Simulation summary

ordered PdTe<sub>0.5</sub>Se<sub>0.5</sub>S (P1), P1 order with 67% unlike pairs by TM (remark: doubtful: it includes the strain energy of another functional's geometry) => total-energy difference E − E(ordered P21) -7.724 meV atom⁻¹